amorphous In-Ga-Zn oxide (In:Ga:Zn = 2:3:1), metal with a share of the trapped electrons at an O vacancy holding one H (charge -1; with two electrons trapped on metals)
functional: r²SCAN ΔSCF
remark: not checked against measurements; a learned potential made the glass; some sites may ionize in a larger cell; some sites aren't minima in HSE06; some sites include a lasting rearrangement of the glass; most sites are probably less stable than at charge +1
Ga 2p binding energy shift scatter (1σ, 24 sites where the selected atom is Ga): 0.28 eV
In 3d binding energy shift scatter (1σ, 26 sites where the selected atom is In): 0.26 eV

amorphous oxide of In and Ga in the atomic ratio 1:1, nearest metal to an H on metal at an O vacancy holding one H (charge -1; with two electrons trapped on metals)
functional: HSE06 ΔSCF on r²SCAN geometries
remark: not checked against measurements; a learned potential made the glass; some sites may ionize in a larger cell; some sites aren't minima in HSE06; some sites include a lasting rearrangement of the glass; most sites are probably less stable than at charge +1
Ga 2p binding energy shift scatter (1σ, 18 sites where the selected atom is Ga): 0.35 eV

amorphous oxide of In and Ga in the atomic ratio 1:2, nearest metal to an H on metal at an O vacancy holding one H (charge +1)
functional: r²SCAN ΔSCF
remark: not checked against measurements; a learned potential made the glass; some sites aren't minima in HSE06; some sites include a lasting rearrangement of the glass
Ga 2p binding energy shift scatter (1σ, 21 sites where the selected atom is Ga): 0.24 eV

amorphous In-Ga-Zn oxide (In:Ga:Zn = 1:3:6), nearest metal to an H on metal at an O vacancy holding two H (charge +2)
functional: r²SCAN ΔSCF
remark: not checked against measurements; a learned potential made the glass; some sites aren't minima in HSE06; some sites include a lasting rearrangement of the glass
Ga 2p binding energy shift scatter (1σ, 6 sites where the selected atom is Ga): 0.21 eV